First-principles data

At the HSE06 on r2SCAN geometries level, interstitial Na at the core of the pure-edge Lomer dislocation with Si core atoms in SiC (space group F$\bar{4}$3m, No. 216) (Burgers vector 1/2⟨110⟩, line along ⟨110⟩, glide plane (001), core structure: 5/7 ring, one defect per 12.3 Å of line) (remark: the same calculation in r2SCAN missed its lab check in Si; the crystal between the cell's cores is strongly sheared) shows a dislocation binding energy of the defect with charge +1, positive if attractive of 4.98 eV. At the HSE06 on r2SCAN geometries level, interstitial Zn atom at the As-type core of a perfect 60-degree dislocation in GaAs (space group F$\bar{4}$3m, No. 216) (Burgers vector 1/2⟨110⟩, line along ⟨110⟩, glide plane (111), core structure: glide set, with a 5/7 ring and a single period, one defect per 16.0 Å of line) (remark: the same calculation in r2SCAN missed its lab check in Si; the core shifts or is rebuilt, so it depends on the defects' spacing) shows a defect–dislocation interaction energy at E$_{F}$ = E$_{g}$/2 above the VBM, attraction counted as positive, charge 0 at the core and +2 in bulk of 1.98 eV, a dislocation binding energy of the defect with charge +2, positive if attractive of 1.69 eV and a dislocation binding energy of the defect with charge 0, positive if attractive of 2.19 eV. According to dielectric-dependent r2SCAN hybrid on r2SCAN geometries, interstitial K at the 90° Shockley partial in Si (space group Fd-3m) (Burgers vector 1/6⟨112⟩, line along ⟨110⟩, glide plane (111), core structure: glide set, with the single-period reconstruction, one defect per 15.4 Å of line) (remark: the same calculation in r2SCAN missed its lab check; the clean core has a lower form, which was corrected for) has a dislocation binding energy of the defect with charge +1, positive if attractive of 2.93 eV.